DFT results

Within DFT (PBEsol), Li2CdSTe (P3m1) ((0001) in-plane biaxial strain of +4.5%) (remark: doubtful: two programs disagree under PBEsol) is found to have a hole mass (harmonic mean over directions) of 2.585 m_e.